Calculated properties

Within SevenNet-0 (machine-learned potential), AlCo₂Ge [P4/mmm, No. 123] (at the lattice parameters of Co₂AlSi) is found to have a lowest zone-center optical phonon frequency (negative if imaginary) of 84.10 cm⁻¹.